First-principles data

When an O atom (bonded to 3 Ga; 2.78 Å from the defect) at an O vacancy holding one H (charge +1; as H on metal; the missing O was bonded to 3 Ga; nearest metals Ga at 1.7 Å, Ga at 2.5 Å, Ga at 2.6 Å, Ga at 3.6 Å and Ga at 3.6 Å) in Ga2O3 (amorphous) is calculated with r2SCAN (remark: such values missed their lab check; a learned potential made the glass; includes a lasting rearrangement of the glass; the sign means little, as η is near 1), the C_Q (e²qQ/h) of ¹⁷O is 5.53 MHz and the ηQ is 0.99.

When H_i defect in amorphous Ga-Zn oxide, cation ratio Ga:Zn = 1:2 (156-atom sample no. 2, Fermi level at the conduction band minimum, against ½H2) is calculated with DD-PBE0 (remark: a learned potential made the glass; not checked against measurements), the formation energy at the most stable site in charge state +1 is -0.58 eV and the defect formation energy at the lowest-energy site (q = -1, only the hydride counted for q = -1) is -0.03 eV.

We ran r2SCAN+rVV10 on pristine rutile SnO2(110) after adsorption of 4.7 HCl/nm² (1.29 nm² cell) (remark: from a provisional projection; sensitive to the slab's thickness) and found that its bond-averaged H-O ICOHP for added H atoms with O coordination number 1 is -8.90 eV and its ICOBI-derived mean bond order of H–O bonds formed by added H having 1 O in the first coordination shell is 0.73.

We ran r2SCAN ΔSCF on r2SCAN+rVV10 geometries on a C atom (bonded to 2 H, N and C; C-N 1.46 Å, C-C 1.52 Å; one of 3 alike) of intact adsorbed Hf(NEtMe)4 on am-SiO2 with a surface OH concentration of 4.1 per nm² (coverage 0.69 per nm²) (remark: not checked against measurements; one small patch, and a learned potential made the glass; the surface is metastable, as it has a lower form; at best metastable, as a reacted form is lower) and found that its EB(C 1s) − EB(C 1s of C bonded to 2 H, N and C in gas-phase Hf(NEtMe)4) is 0.06 eV, its initial-state part of the C 1s shift (relative to C bonded to 2 H, N and C in gaseous Hf(NEtMe)4) is 0.77 eV and its final-state (screening) part of the C 1s shift (relative to C bonded to 2 H, N and C in gaseous Hf(NEtMe)4) is -0.71 eV.

When gaseous SbCl2 (name: antimony dichloride) is calculated with ωB97X-D3(BJ), the harmonic vibrational wavenumber (mode 1 of 3, in increasing order) is 132 1/cm, the harmonic vibrational wavenumber (mode 2 of 3, in increasing order) is 377 1/cm and the harmonic vibrational wavenumber (mode 3 of 3, in increasing order) is 396 1/cm.

We ran a mean-field microkinetic model on optB88-vdW//rev-vdW-DF2 (worse than guessing on published processes) on thermal ALD of RuAl on Al-terminated RuAl(100) from Ru(acac)3, then Al(CH3CH(CH2)CH3)3 (doses: 10 Pa for 2 s then 100 Pa for 10 s, with 5 s purges, acac: acetylacetonate) (remark: this model missed its lab check; the model has no sink for the precursor's carbon, so any that stays limits growth; saturation is unsure, as dense layers rebuild the surface; the cycles deposit an excess of the co-reactant's metal, off the film's composition, with solid Al2O3 favoured; the amount may depend on the film's assumed reach; the co-reactant alone keeps depositing its own metal) and found that its net areal density of Al atoms added per cycle at 300 °C is 190000 atoms/nm² and its net areal density of Ru atoms added per cycle at 300 °C is 4.4 atoms/nm².

When an O atom (bonded to C) of intact adsorbed COS on unpassivated silicon (100) in the p(2×2) tilted-dimer structure (coverage 0.85 per nm²) is calculated with r2SCAN ΔSCF on r2SCAN+rVV10 geometries (remark: not checked against measurements; partly dissociated, with a bond stretched by over 18%; less sure, as electrons probably drifted into a level that the hole pulls down), the chemical shift ΔEb of the oxygen 1s binding energy relative to oxygen bonded to carbon in COS vapour is -4.17 eV and the O 1s final-state shift (screening part only) vs. C-bonded O in COS(g) is -2.70 eV.

We ran r2SCAN on a metal with a share of the trapped electrons at an O vacancy (charge 0) in amorphous indium-zinc oxide (1:2 In:Zn) (remark: such values missed their lab check, which had only other elements; a learned potential made the glass; some sites may ionize in a larger cell; some sites aren't minima in HSE06; some sites include a lasting rearrangement of the glass) and found that its mean absolute ¹¹⁵In NQCC (C_Q) for the 3 sites with 5 O in the first coordination shell is 143 MHz.

We ran r2SCAN+rVV10 on rescaled rev-vdW-DF2 geometries on interstitial H in the Ir(111) subsurface (the most weakly bound atom of an adsorbed layer of 10.3 H atoms/nm² (6 per cell), with the others left on the surface, most stable site 2.15 to 4.3 Å deep) (remark: the same calculation in rev-vdW-DF2 missed its lab check on pure metals) and found that its energy relative to adsorbed H is 1.49 eV.

When the cleavage of the Si–Si bond in the Si cluster model Si(SiH3)(OH)F-SiH3 by aqueous F⁻ (3 further explicit waters, etchant at 1 mol/L, associative path) is calculated with LC-ωPBE-D3(BJ)/SMD//B3LYP-D4 (remark: this method missed its lab check; the change with temperature is unreliable), the decadic logarithm of the Eyring–Polanyi rate per bond in s⁻¹ at 80 °C with etchant at 1 mol dm⁻³ is 1.2.

We ran rev-vdW-DF2 on CHCHCHCHCHCH/W(110) (remark: this method missed its lab check) and found that its formation energy (reference species: CH4(g), H2(g)) is 3.38 eV.

When H_O in a-InGaO (In:Ga = 1:5) (charge -1, with H bonded to Ga at 1.57 Å, Ga at 2.03 Å, and 2.50 Å from the nearest O) is calculated with r2SCAN (remark: a learned potential made the glass; this method's wavenumbers just missed their lab check), the top harmonic frequency among the H vibrations is 1830 1/cm and the net Bader charge of H is -0.47 e.